Calculated properties

Calculations on a Zn atom (bonded to 5 O at 1.97 to 2.42 Å) in amorphous InGaZnO<sub>4</sub> cooled from the melt at 3 K/ps (quenched sample no. 3, free of defects) with r2SCAN with semicore states (remark: such values missed their lab check; a learned potential made the glass) yield a QCC C_Q for Zn-67 of 22.4 MHz.
With ωB97M-V//ωB97X-D3(BJ), we obtain for the gas-phase protolysis Ir(CH2CHCH2)(CO)3 + HCl → IrCl(CO)3 + CH3CHCH2 (remark: this method missed its lab check on transition metals' reaction enthalpies) an enthalpy of reaction at 298 K of -57.2 kJ mol⁻¹, a Gibbs free energy of the products relative to the reactants at 100 °C and 1 bar of -73.8 kJ mol⁻¹, a Gibbs free energy of the products relative to the reactants at 200 °C and 1 bar of -78.2 kJ mol⁻¹, a Gibbs free energy of the products relative to the reactants at 300 °C and 1 bar of -82.4 kJ mol⁻¹ and a Gibbs free energy of the products relative to the reactants at 400 °C and 1 bar of -86.4 kJ mol⁻¹.
With ωB97X-D3(BJ), we obtain for the reactant complex for gas-phase oxidative addition of CH<sub>3</sub>CH<sub>2</sub>I to Ru(CO)<sub>3</sub> to give Ru(C<sub>2</sub>H<sub>5</sub>)I(CO)<sub>3</sub> (spin singlet) a r(C–I) of the scissile bond of 2.14 angstrom, a Mayer bond order (MBO) of the C–I bond cleaved during the reaction of 0.99, a Ru–C separation for the bond created by the reaction of 3.76 angstrom, a Mayer bond order of the Ru–C bond formed in the reaction of 0.00, a Ru–I separation for the bond created by the reaction of 2.63 angstrom and a Mayer bond order of the Ru–I bond formed in the reaction of 0.52.
Calculations on the reaction O-H* + TiBr4 → O-TiBr3* + HBr (first ligand exchange) on α-cristobalite SiO2(101) with 4.9 single silanols per nm² (1.63 nm² cell) with rev-vdW-DF2//r2SCAN+rVV10 (remark: r2SCAN+rVV10 missed its lab check on barriers) yield a forward barrier from the adsorbed state of 0.60 eV, an E<sub>TS</sub> relative to the separated reactants of 0.01 eV, a back-reaction barrier from the surface-bound products of 0.61 eV and an overall activation energy (maximum energy increase from any state to any later state, including desorption) of 0.60 eV.